DFT results

Q: What does r2SCAN meta-GGA give for Mn5VN4 (Cmmm)?
A: The largest local moment is 3.34 μ_B, the magnetization is 0.19 T and the abs(P(EF)) is 30 %.